DFT results

formula & space group & theory & remark & minimum optical phonon frequency ω_min at the Γ point (imaginary modes negative) [1/cm] \\
\hline
TiMnCoGe & F-43m & SevenNet-0 (machine-learned potential) & - & 94.88 \\
MgYPd2 & P4/mmm, tetragonal & PET-OMat-S (machine-learned potential) & - & 92.15 \\
BaCuCoF6 & C2, monoclinic & GGA-PBEsol & - & 61.45 \\
MgTi2Pt2 & P4/mbm, tetragonal & EAM (force field) & doubtful: it relaxed to a cell whose proportions differ from the given one's by over 8% & 15.47 \\
Hf4MnRh3 & P4/mmm, tetragonal & r²SCAN & - & 53.02 \\
Ru4AuAl5 & P4/mmm, tetragonal & PET-OMat-S (machine-learned potential) & - & 57.32 \\
InBiS & C2/m & PET-OMat-S+D3(BJ) (machine-learned potential) & - & 36.50 \\
HfSnSSe3 & Pm, monoclinic & rVV10 & - & 41.60 \\